4H-SiC (P63mc) with O on 6.25% of the Si sites (3.0×10²¹ cm⁻³), periodic array of neutral dopants, site beside 4 C (quasi-cubic), at the undoped r2SCAN lattice, site symmetry m, no spin-orbit coupling; r²SCAN (remark: not checked against measurements; the structure may be peculiar to so small a cell; another form is close in energy, and other methods may prefer it; the valence band edge is ill-defined); shift on doping of the fourth-lowest level into which the valence band edge splits 0.467 eV; spectral weight of the fourth-lowest level into which the valence band edge splits 26 %